Calculations on the reaction of HF with Si(GeH₃)₂(OH)–GeH₃ (model compound for SiGe) that cleaves the Si–Ge linkage in aqueous solution (1 M etchant, 3 more waters treated explicitly, associative channel) with r2SCAN-D4/SMD//B3LYP-D4 (remark: this method missed its lab check; the change with temperature is unreliable; ωB97M-V's barriers for Ge and SiGe are far above those from measured etch rates) yield a log10(k_Eyring/s⁻¹) per bond at 80 °C with 1 mol/L etchant of 0.5.